First-principles data

Task: estimate the HSE06@PBE result for K2CaH2I2 (space group P4/mmm, No. 123).
Answer: theoretical VBM–CBM gap 4.71 eV